Calculated properties

La2BiTe (space group Cmme) / r2SCAN meta-GGA / near-Fermi-level density of states (DOS, window half-width ≈ 0.4 eV): 0.520 states/eV per atom / energy difference ΔE with respect to the I41/amd ordered configuration: 1.993 meV atom⁻¹
TiSn2VSe3S5 (space group Pm) / MS-PBEl / near-Fermi-level density of states (DOS, window half-width ≈ 0.4 eV): 0.371 states/eV per atom / spin polarization P close to the Fermi level: 37.54 % / largest atomic spin magnetic moment: 1.474 Bohr magnetons
In5AlN4Sb2 (space group P3m1) / MS1 / near-Fermi-level density of states (DOS, window half-width ≈ 0.4 eV): 0.241 states/eV per atom
Zr3Ta5N8 (space group Amm2) / r²SCAN+SOC / near-Fermi-level density of states (DOS, window half-width ≈ 0.4 eV): 0.326 states/eV per atom
Ta8Ru3Zn (space group P4/mmm), at 12 GPa / r²SCAN-L / near-Fermi-level density of states (DOS, window half-width ≈ 0.4 eV): 0.710 states/eV per atom
FePdSe4 (space group P-1) / GGA-PBEsol / near-Fermi-level density of states (DOS, window half-width ≈ 0.4 eV): 0.637 states/eV per atom / energy difference ΔE with respect to the P21/c ordered configuration: 9.873 meV atom⁻¹
Ta3RhCo4Ir4 (space group P2/m) / HSE06 hybrid DFT (remark: doubtful: the cells may be in different spin or electronic states, so their differences needn't come from the stated change) / near-Fermi-level density of states (DOS, window half-width ≈ 0.4 eV): 0.303 states/eV per atom
LuCrO4 (space group I41/amd), spins alternating (001) planes / GGA-PBEsol / near-Fermi-level density of states (DOS, window half-width ≈ 0.4 eV): 0.438 states/eV per atom / largest atomic spin magnetic moment: 0.795 Bohr magnetons / energy difference ΔE relative to the ferromagnetically initialised solution: 34.34 meV per Cr atom
Ti2P (space group Pnma), on the lattice of V2P / GGA-PBEsol / near-Fermi-level density of states (DOS, window half-width ≈ 0.4 eV): 0.697 states/eV per atom
TaWSSe3 (space group P-3m1), at 2 GPa / HSE06+D3(BJ) / near-Fermi-level density of states (DOS, window half-width ≈ 0.4 eV): 0.274 states/eV per atom
Ba2SrFe3O9 (space group P-3m1), +0.75% shear strain between [11-20] and [1-100] / HSE06 hybrid DFT / near-Fermi-level density of states (DOS, window half-width ≈ 0.4 eV): 0.091 states/eV per atom / spin polarization P close to the Fermi level: 96.16 % / largest atomic spin magnetic moment: 3.716 Bohr magnetons
SrCoGaO6 (space group P-31c) / WC / near-Fermi-level density of states (DOS, window half-width ≈ 0.4 eV): 0.575 states/eV per atom / spin polarization P close to the Fermi level: -90.38 % / largest atomic spin magnetic moment: 1.379 Bohr magnetons